Simulation summary

When Cs2Er2NpS6 in C2/m is calculated with r2SCAN+rVV10, the total magnetic moment without the 4f contribution is 0.00 μB per formula unit.